Calculations on arsenic trioxide (As4O6) [I-43m] with HSE06 hybrid DFT yield a calculated band gap of 4.35 eV. Experiment gives As4O6 (phase not stated) a band gap of 4.0 eV. With r2SCAN meta-GGA, we obtain for Hf4Ti2C [R-3m] a calculated band gap of 0.00 eV.